DFT results

Task: estimate the PBEsol result for Pb₃S₂Se in P2₁/m, monoclinic.
Answer: bulk modulus 58 GPa